Simulation summary

[r2SCAN-L] (110)-oriented cubic TiVCrMn surface (F-43m), t_film = 8.2 Å (remark: doubtful: it includes the strain energy of another functional's geometry): surface energy σ = 2.69 J m⁻²
[PET-OMat-S (machine-learned potential)] (100)-oriented tetragonal In2AlAs2Sb surface (I-4m2), t_film = 10.8 Å: surface energy σ = 0.44 J m⁻²
[DFT-r2SCAN] ZrRh3Zn2 (P-3m1), (10-10) surface, 11.3 Å film: surface energy σ = 2.15 J m⁻²
[DFT (LDA)] (0001)-oriented rhombohedral Fe4Co3 surface (R-3m), t_film = 17.0 Å (remark: doubtful: it includes the strain energy of another functional's geometry): surface energy σ = 2.97 J m⁻²
[DFT-PBEsol] Ba2HgSb2 (Cmc21), (100) surface, 9.7 Å film: surface energy σ = 0.61 J m⁻²
[DFT-PBEsol] (100)-oriented tetragonal YRh2B2C surface (I4/mmm), t_film = 7.5 Å: surface energy σ = 2.14 J m⁻²
[SevenNet-0 (machine-learned potential)] (101)-oriented tetragonal Tl2MnCl2Br4 surface (I4/mmm), t_film = 17.1 Å: surface energy σ = 0.01 J m⁻²
[DFT-r2SCAN] (001)-oriented pyrite-type PbO2 surface, t_film = 5.4 Å: surface energy σ = 1.08 J m⁻²
[HISS] (001)-oriented monoclinic ordered CoSn0.5Ge0.5 surface (P21/c), t_film = 13.4 Å (remark: doubtful: it includes the strain energy of another functional's geometry): surface energy σ = 2.34 J m⁻²
[PET-OMAD-S (machine-learned potential)] (110)-oriented orthorhombic NbW surface (Amm2), t_film = 7.8 Å: surface energy σ = 3.06 J m⁻²
[DFT-r2SCAN] (001)-oriented monoclinic Y3Ge2Si2 surface (C2/m), t_film = 13.4 Å: surface energy σ = 1.01 J m⁻²
[DFT-PBEsol] (001)-oriented monoclinic EuI2 surface, t_film = 7.7 Å: surface energy σ = 0.27 J m⁻²
[DFT-HSE06] Pd2AuCu3 (P4/mmm), (110) surface, 8.6 Å film (remark: doubtful: it includes the strain energy of another functional's geometry): surface energy σ = 1.26 J m⁻²
[MACE-MPA-0 (machine-learned potential)] Co2Pd2Ni (I4mm), (110) surface, 7.4 Å film: surface energy σ = 1.85 J m⁻²
[HISS] (10-10)-oriented hexagonal LuPtSn surface (P-62m), t_film = 6.4 Å (remark: doubtful: it includes the strain energy of another functional's geometry): surface energy σ = 1.49 J m⁻²
[DFT-HSE06] Ru2AlP (Cmcm), (100) surface, 4.6 Å film (remark: doubtful: it includes the strain energy of another functional's geometry): surface energy σ = 2.37 J m⁻²
[DFT-PBEsol] (11-20)-oriented hexagonal Ta4SnC2P surface (P-6m2), t_film = 8.1 Å: surface energy σ = 2.61 J m⁻²
[r2SCAN+rVV10] CdO (P63/mmc), (0001) surface, 7.1 Å film: surface energy σ = 0.78 J m⁻² [experimental value: CdO (Fm-3m): mean surface energy = 0.5 J/m² (rough surface enthalpy from heat of dissolution of powder, heat of solution calorimetry)]
[vdW-DF-C09] (11-20)-oriented rhombohedral ordered Mg0.8Cd0.2Te surface (R3m), t_film = 6.8 Å (remark: doubtful: it includes the strain energy of another functional's geometry): surface energy σ = 0.50 J m⁻²
[rev-vdW-DF2] (010)-oriented monoclinic ordered Ga0.5Al0.5N surface (Cm), t_film = 7.9 Å (remark: doubtful: it includes the strain energy of another functional's geometry): surface energy σ = 2.25 J m⁻²
[DFT-PBEsol] LaAuAl (Imm2), (100) surface, 9.2 Å film: surface energy σ = 1.28 J m⁻²
[DFT-r2SCAN] (010)-oriented orthorhombic HfAu5 surface (Cmmm), t_film = 18.1 Å: surface energy σ = 1.01 J m⁻²
[DFT (LDA)] (001)-oriented 3C-SrIrO3 surface, t_film = 8.3 Å (remark: doubtful: it includes the strain energy of another functional's geometry): surface energy σ = 1.77 J m⁻²
[DFT-PBEsol] (100)-oriented tetragonal LaIr2B2C surface (I4/mmm), t_film = 5.8 Å: surface energy σ = 2.30 J m⁻²
[DFT (LDA)] (100)-oriented orthorhombic TaRh2 surface (Cmmm), t_film = 5.8 Å (remark: doubtful: it includes the strain energy of another functional's geometry): surface energy σ = 3.29 J m⁻²
[DFT-HSE06] MgTiTa (P4/nmm), (110) surface, 6.9 Å film (remark: doubtful: it includes the strain energy of another functional's geometry): surface energy σ = 1.81 J m⁻²
[r2SCAN+rVV10] (110)-oriented monoclinic MgAg8Sn2 surface (C2/m), t_film = 7.9 Å (remark: doubtful: it includes the strain energy of another functional's geometry): surface energy σ = 1.19 J m⁻²
[DFT-r2SCAN] (110)-oriented orthorhombic AuCu3 surface (Pmmm), t_film = 6.4 Å: surface energy σ = 1.28 J m⁻²
[MACE-MPA-0 (machine-learned potential)] (10-10)-oriented hexagonal Sc3CoGa3Sn2 surface (P-62m), t_film = 6.0 Å: surface energy σ = 0.85 J m⁻²
[PET-OMat-S (machine-learned potential)] Ir4Ni (I4/m), (100) surface, 6.0 Å film: surface energy σ = 3.14 J m⁻²
[MACE-MPA-0 (machine-learned potential)] (110)-oriented tetragonal Mg3AgCu2 surface (P4/mmm), t_film = 4.4 Å: surface energy σ = 0.79 J m⁻²
[DFT-HSE06] (010)-oriented monoclinic PtPd4Bi surface (C2/m), t_film = 8.5 Å (remark: doubtful: it includes the strain energy of another functional's geometry): surface energy σ = 1.34 J m⁻²